DFT results

- NiZnGa (space group Pmmm): r2SCAN absorption of a small sphere in water (400 to 700 nm) 21 μm²/μm³, absorption of a small sphere in water (700 to 1350 nm) 7.1 μm²/μm³
- Pb3Te2Cl2 (space group C2/m): r2SCAN shifted to the HSE06 gap + SOC refractive index at long wavelengths 3.42, electronic permittivity 11.7, refractive index at 589 nm 4.34, birefringence at long wavelengths 1.101, birefringence at 589 nm 1.907, onset of direct absorption at 1 per μm 0.87 eV
- AgAuF3 (space group Pmmn): r2SCAN shifted to the HSE06 gap onset of direct absorption at 10 per μm 2.08 eV, efficiency of an ideal solar cell 0.5 μm thick by direct absorption 18.9 %
- Hf2CoCu (space group Fm-3m): r2SCAN magnetisation 0.081 T, spin polarisation at Fermi level 14 %